{"compound": "Nb₂PdSn", "space_group": "Immm", "method": "r²SCAN", "abs(CQ) for Pd [MHz]": 147, "highest Pd NQR frequency [MHz]": 43.9, "principal EFG component Vzz at the Sn site [×10²¹ V/m²]": -12.5, "asymmetry parameter η of the Sn EFG tensor": 0.19}